Simulation summary

Within RPBE//rev-vdW-DF2, CH2CCC on the mixed cobalt/silicon-terminated CoSi (100) surface (remark: the same calculation in rev-vdW-DF2 missed its lab check) is found to have an E_form using CH4 gas and H2 gas as references of 7.04 eV.

Within r2SCAN+rVV10//rev-vdW-DF2, MoO(OH) adsorbed on the Si-terminated Mo3Si(110) surface (remark: the same calculation in rev-vdW-DF2 missed its lab check) is found to have an energy of formation from Mo(s), H2O(g) and H2(g) of -1.34 eV.

Within DD-PBE0, F at an interstitial site in amorphous In-Ga oxide (In:Ga = 1:2 at. ratio) (fluoride site at q = -1, F–Ga bond lengths 2.01 and 2.05 Å, Fermi level at the CBM, referenced to ½F2) (remark: a learned potential made the glass; not checked against measurements; one site in one model) is found to have a charged-state formation energy (q = -1) of -3.72 eV.

Within rev-vdW-DF2, Ti(cyclo[CCHCHCHCH])(N(CH3)2)3 adsorbed on Si-terminated C54-TiSi2(111) (remark: this method missed its lab check; the surface itself rearranges) is found to have a reaction energy to form it from solid titanium and gaseous CH4, NH3 and H2 of 8.38 eV.

OSiO adsorbed on the Al-terminated Al3Ti(110) surface was studied in optB88-vdW//rev-vdW-DF2 (remark: the same calculation in rev-vdW-DF2 missed its lab check; the surface itself rearranges), where its ΔE_form with H2O, SiH4 and H2 gases as the energy reference equals -3.18 eV.

interstitial H near the interface of SiO2 on the polar faces of GaN (3.9 Å into the amorphous SiO2 from interface 2, the N face, (000-1), of GaN against SiO2, bonded to 1 O at charge +1, bonded to 1 Ga at charge -1, Fermi level at the VBM of GaN, against H2 molecules) was studied in r2SCAN (remark: one site in one model; probably a metastable form; not checked against measurements), where its ΔHf (q = 0) equals 2.22 eV and its ΔHf (q = -1) equals 2.98 eV.

Within HISS, N on O's site in amorphous In-Ga oxide (In:Ga = 2:1) (at an O site originally bonded to Ga at 1.92 Å, Ga at 1.94 Å, In at 2.06 Å, Fermi level at the conduction band minimum, against ½N2 and ½O2) (remark: a learned potential made the glass; not checked against measurements, and a related check on crystals missed; a single hole may be bound too weakly; one site in one model) is found to have a charged-state formation energy (q = 0) of 4.27 eV.

an interstitial O2 molecule in amorphous In-Ga-Zn oxide (In:Ga:Zn = 1:3:6) (adjacent to a void, where the charge 0 state is a triplet O2 molecule with no metal bound to either O, Fermi energy at the conduction band edge, relative to gaseous O2) was studied in HSE06 (remark: a learned potential made the glass; not checked against measurements, and a related check on crystals missed; without dispersion; one site in one model), where its charged-state formation energy (q = 0) equals 0.14 eV, its charged-state formation energy (q = -1) equals -0.44 eV and its charged-state formation energy (q = -2) equals -1.01 eV.

Within HSE06, N occupying the oxygen site in amorphous 3:2:1 In-Ga-Zn oxide (average over 4 sites with 1 In and 2 Ga in the defect anion's first shell, εF at the CBM, chemical potentials ½E(N2) and ½E(O2)) (remark: a learned potential made the glass; not checked against measurements, and a related check on crystals missed; a single hole may be bound too weakly) is found to have a charged-state formation energy (q = 0) of 4.55 eV.

Within HSE06 (relaxed in HSE06), F occupying the oxygen site in amorphous 3:1:1 In-Ga-Zn oxide (in place of an O atom that had three In neighbors at 2.06, 2.06 and 2.17 Å, Fermi level at the bottom of the conduction band, with 1/2 F2 and 1/2 O2 as references) (remark: a learned potential made the glass; not checked against measurements; one site in one model) is found to have a charged-state formation energy (q = -1) of -0.58 eV.

Within rev-vdW-DF2, Si(CH3)2_ads on cobalt (0001) (remark: this method missed its lab check) is found to have a ΔE_form with CH4, SiH4 and H2 gases as the energy reference of -0.54 eV.

Within DD-PBE0, N occupying the oxygen site in amorphous 2:1:2 In-Ga-Zn oxide (O site, original bond lengths 1.96 Å (Zn) and 2.10, 2.18, 2.33 Å (In), Fermi energy at the CBM, relative to ½N2 and ½O2) (remark: a learned potential made the glass; not checked against measurements, and a related check on crystals missed; one site in one model; may include the glass's own relaxation; includes a lasting rearrangement of the glass) is found to have a charged-state formation energy (q = +1) of 5.23 eV.